First-principles data

r²SCAN run on AlPO4 [P-1, triclinic] finished: shear modulus μ = 45 GPa, Young's modulus = 104 GPa; vs observed: AlPO4 (berlinite, P3121): shear modulus 33 GPa (298 K, isotropic average, constant electric field)
r²SCAN run on Fe2Rh [Pmma, orthorhombic] finished: shear modulus μ = 106 GPa, Young's modulus = 271 GPa
r²SCAN run on NbW2Mn4B4 [I4/mmm, tetragonal] finished: shear modulus μ = 160 GPa, Young's modulus = 403 GPa
r²SCAN+rVV10 run on MgMnTe2 [P3m1, trigonal] finished: shear modulus μ = 9 GPa, Young's modulus = 24 GPa